Simulation summary

Calculations on C on O's site next to Si on Hf's site in monoclinic HfO2 (P21/c) (charge -1, spin 1/2, on the O site with 4 Hf at a mean 2.20 Å, about C1 symmetry, nucleus: Hf with 6 O at 2.02 to 2.31 Å and 1 C at 2.33 Å, 2.33 Å from the atom with the most spin) with DD-PBE0 on HSE06 geometries (remark: this charge is never the stable one) yield a site spin magnetisation (Voronoi-cell integration) of 0.018 electrons. With PBEsol on HSE06 geometries, we obtain for a vanadium dopant on a silicon site paired with a magnesium dopant on a silicon site in 4H-SiC (P63mc) (4H polytype, charge 0, spin 1/2, on the hexagonal site of Si and the quasi-cubic site of Si, about C1 symmetry, nucleus: Si with 4 C at 1.85 to 1.89 Å, 1.85 Å from the atom with the most spin, the higher in isotropic coupling's size of 2 such) a site spin magnetisation (Voronoi-cell integration) of 0.010 electrons. Calculations on the Te_Si-Al_Si complex in diamond cubic Si (charge 0, spin 1/2, about C3v symmetry, nucleus: Si with 4 Si at 2.35 to 2.36 Å, 3.64 Å from the atom with the most spin, mean of 6 alike) with HSE06 (remark: the cell is far too small for this state) yield a site spin magnetisation (Voronoi-cell integration) of 0.011 electrons, a s-orbital spin population in the atom's PAW sphere of 0.001 electrons and a d contribution to the site's PAW-sphere spin magnetisation of 0.001 electrons.